| Crystal | Symmetry | System | Functional | Remark | Result |
|---|---|---|---|---|---|
| coincidence interface of B20 CoSi(001) with Ti(0001) | - | matched at 6:15 surface cells, rotated by 0°, Ti strained by 3.4% and -0.5% | PBEsol | not checked against measurements; an idealized interface; the partner is strained, as a thick film wouldn't be; the partner has distorted; the interface was relaxed in a higher electronic state; its electronic or magnetic state is unsure | work of cleaving inside the CoSi, leaving its interfacial layer attached 3.96 J/m2 |
| α-quartz silicon dioxide | #154 | Zn on the Si site, net spin 2 μB at charge +2 and 1 μB at charge +1 | r2SCAN | it has rearranged away from the named sites; the same atoms are lower as another defect; the spin is unsure; one charge would lose its carrier to a band; this method missed its lab check | E(+2/+1) - E_VBM -0.72 eV; E_CBM - E(+2/+1) 7.32 eV |
| amorphous Al2SiO5 | - | reaction Si-O + HF → Si-F + H-O of one molecule with one Si-O bond, at one 1.61 Å bond picked for a low product, with the attacked Si bonded to 4 O, and the leaving O to 1 Si and 1 Al at an angle of 155° to the bond | r²SCAN+rVV10 | this method missed its lab check on reaction energies; a learned potential made the glass; other bonds change too; the search is unsure in glasses with a metal; the molecule splits at another bond first | energy change on reaction, starting from the free gas and the gas-free glass (negative when favoured) -1.21 eV |
| Ru(0001) (clean surface) | - | surface Ru atom (bonded to 9 Ru, and to C and S of the adsorbate; 0.2 Å above the adsorbate-free surface's top heavy atom) beside reacted thiophene (rearranged), coverage 0.99 per nm² | r²SCAN ΔSCF on r²SCAN+rVV10 geometries | its lab check passed, but had no case like this; other products may be lower | Ru 3d5/2 core-electron binding energy (CEBE) from EF on a scale anchored to one measured line 279.93 eV; Ru 3d5/2 binding energy shift relative to the substrate peak -0.07 eV; initial-state component of the Ru 3d5/2 binding energy shift with respect to the substrate line -0.13 eV; final-state component of the Ru 3d5/2 CLS (referenced to the substrate line) 0.06 eV |
| baddeleyite-type hafnium dioxide | - | N on the O site, on the O site with 3 Hf neighbours at a mean 2.08 Å, net spin 1 μB at charge +4 and 0 μB at charge +3, in a metastable form at charge +3 | DD-r²SCAN | it has rearranged away from the named sites; one charge is never the lowest (negative U) | E(+4/+3) - E_VBM 2.12 eV; E_CBM - E(+4/+3) 4.46 eV |
| Al(N(CH₃)₂)F adspecies on (110)-oriented RhAl ending in a mixed Al/Rh layer | - | - | rev-vdW-DF2 | this method missed its lab check | formation energy referenced to solid Al and gas-phase CH₄, NH₃, HF and H₂ -1.92 eV |
| a-InGaZnO₄ (cooling rate 3 K/ps) | - | 14 O atoms (those within 4 Å of the defect) at an O vacancy (charge +2; the missing O was bonded to 2 In, 1 Ga and 1 Zn; nearest metals Zn at 2.0 Å, In at 2.4 Å, Ga at 2.6 Å, In at 2.8 Å and Zn at 3.2 Å) | r2SCAN | not checked against measurements; a learned potential made the glass; without the cell's charged background, about 0.2 eV higher per unit of positive charge | mean O 1s binding energy shift in the initial-state approximation, relative to the same atoms without the defect 0.23 eV |
| amorphous In-Ga-Zn-O (In:Ga:Zn = 5:1:6) | - | O atom (bonded to 1 In and 3 Zn at 1.88 to 2.32 Å), defect-free, quenched sample 1 | r2SCAN | such values missed their lab check; a learned potential made the glass | C_Q (e²qQ/h) of ¹⁷O 3.57 MHz; electric field gradient asymmetry parameter 0.89 |
| fluorine-on-oxygen substitutional defect in amorphous indium-gallium-zinc oxide (In:Ga:Zn molar ratio of 1:3:2) | - | at an O site originally bonded to Ga at 1.85 Å, Ga at 1.87 Å, Ga at 1.89 Å, Fermi level at the conduction band minimum, against ½F2 and ½O2 | HSE06 | a learned potential made the glass; not checked against measurements; one site in one model | energy required to form the defect in charge state +1 1.13 eV |
| bare Mo(110) | - | C atom (bonded to H, 2 C and Mo, and to Mo of the surface; C-C 1.43 to 1.48 Å, C-Mo 2.24 Å, C-surface Mo 2.32 Å) of intact adsorbed Mo(C6H6)2, coverage 0.89 per nm² | RPBE ΔSCF on r²SCAN+rVV10 geometries | not checked against measurements; partly dissociated, with a bond stretched by over 18%; at best metastable, as a reacted form is lower | core-level C 1s binding-energy shift (relative to C bonded to H, 2 C and Mo in gaseous Mo(C6H6)2, after adding the adsorbate-free surface's work function) -0.74 eV |
| Se-site Cl in free-standing 1T-SnSe₂ single layer | - | - | HSE06 | depends on the cell's size; a lower bound, as the guest's own compounds aren't counted; not checked against measurements | formation energy of the neutral defect under Sn-rich conditions, with μ_Cl referenced to Cl₂ gas -1.11 eV; formation energy of the neutral defect under Se-rich conditions, with μ_Cl referenced to Cl₂ gas -0.50 eV |
| amorphous In-Ga-Zn-O (In:Ga:Zn = 1:4:1) | - | O atom (bonded to 2 Ga and 1 Zn; 2.56 Å from the defect) at an O vacancy holding two H (charge 0; as two H on metals; the missing O was bonded to 1 In and 2 Ga; nearest metals Ga at 2.1 Å, Ga at 2.4 Å, In at 2.5 Å, Ga at 2.9 Å and Ga at 3.3 Å) | r2SCAN | not checked against measurements; a learned potential made the glass; with the core hole its sign may differ | O 1s binding energy shift in the initial-state approximation, relative to the O mean in the pristine film -0.35 eV; initial-state chemical shift of the O 1s XPS binding energy from the same atom's defect-free value -0.37 eV |